{"formula": "orthorhombic Al₈Ni₂PtIrW₄", "sg": "Fmm2", "xc": "DFT (PBEsol)", "DOS near E_F (about ±0.4 eV) [states/eV per atom]": 0.488}
{"formula": "orthorhombic RuCoTi₂Ge₂", "sg": "Pmc2₁", "xc": "DFT (PBEsol)", "DOS near E_F (about ±0.4 eV) [states/eV per atom]": 0.737, "G_Hill [GPa]": 64.55, "isotropic Young's modulus in the Voigt–Reuss–Hill (VRH) scheme [GPa]": 172.8, "Voigt-Reuss-Hill Poisson ratio ν_VRH": 0.338, "longitudinal sound speed in the polycrystalline material [km s⁻¹]": 5.795, "transverse wave speed c_T in a polycrystalline solid [km s⁻¹]": 2.866}
{"formula": "triclinic Cu₁₃Pd₂", "sg": "P1̄", "xc": "optB88-vdW", "DOS near E_F (about ±0.4 eV) [states/eV per atom]": 0.311}
{"formula": "tetragonal Zr₄CoN₅", "sg": "I4/m", "case": "nonmagnetic calculation", "xc": "hybrid DFT (HSE06)", "DOS near E_F (about ±0.4 eV) [states/eV per atom]": 0.278, "E − E(FM start) [meV per Co atom]": 2059}
{"formula": "monoclinic CrZr₂Hf₃N₆", "sg": "P2/m", "case": "uniaxial strain ∥ [100]: -1%", "xc": "DFT (PBEsol)", "DOS near E_F (about ±0.4 eV) [states/eV per atom]": 0.474, "max. atomic spin moment m_s [μ_B]": 0.000, "E_strain [meV per atom]": 1.030, "uniaxial stress (tension positive) [GPa]": -2.106}
{"formula": "trigonal Sn₂AuPd₉", "sg": "P3̄m1", "xc": "AM05", "DOS near E_F (about ±0.4 eV) [states/eV per atom]": 0.502}
{"formula": "rhombohedral SnC₁₄Si", "sg": "R3m", "xc": "SOGGA11", "DOS near E_F (about ±0.4 eV) [states/eV per atom]": 0.085}
{"formula": "trigonal Pt₄NbSe₈Te₂", "sg": "P3m1", "case": "+2.4% biaxial strain in (0001), no Poisson relaxation", "xc": "optB88-vdW", "DOS near E_F (about ±0.4 eV) [states/eV per atom]": 0.348}
{"formula": "orthorhombic Sn₃CoAgAu₇", "sg": "Imm2", "xc": "DFT (PBEsol)", "remark": "doubtful", "DOS near E_F (about ±0.4 eV) [states/eV per atom]": 0.436, "DOS spin polarization near E_F [%]": -26.40}
{"formula": "tetragonal Ni₂PtMnN", "sg": "P4/mmm", "case": "120° magnetic spiral", "xc": "DFT-LDA", "DOS near E_F (about ±0.4 eV) [states/eV per atom]": 0.966, "max. atomic spin moment m_s [μ_B]": 2.612, "energy relative to the solution from a ferromagnetic initial guess [meV per Mn atom]": -54.02}
{"formula": "In4B2N5As", "sg": "P3m1", "xc": "hybrid DFT (HSE06)", "DOS near E_F (about ±0.4 eV) [states/eV per atom]": 0.107}
{"formula": "NiGe2", "sg": "Cmce", "case": "+2.25% shear strain between [100] and [010]", "xc": "MGGAC", "DOS near E_F (about ±0.4 eV) [states/eV per atom]": 0.351}